1. glassy InGaZnO4, Zn atom (bonded to 4 O; 3.99 Å from the defect) at interstitial H (charge -1; as a hydroxyl; nearest metals Zn at 2.4 Å, Ga at 2.4 Å, Zn at 2.5 Å, In at 2.7 Å and In at 2.8 Å): LAK on r²SCAN geometries (remark: such values missed their lab check; a learned potential made the glass; metals trap two of the electrons, and in HSE06 such forms are almost never as stable as charge +1) QCC C_Q for Zn-67 11.9 MHz